clean (0001) surface of cobalt, surface Co atom (bonded to H and 9 Co, and to S of the adsorbate; 0.1 Å above the adsorbate-free surface's top heavy atom) beside the adsorbed product of the step EtSH → SEt* + H* (EtSH dissociates at a bond to H), at a coverage of 1.19/nm² by PBEsol ΔSCF on r²SCAN+rVV10 geometries (remark: its lab check passed, but had no case like this; its calibration, in a metal, may not carry over; the product may have lower forms; about the mean of a spin-split line) => Co 2p3/2 core-level binding energy (CLBE, Fermi-level reference, aligned to one measured peak) 778.24 eV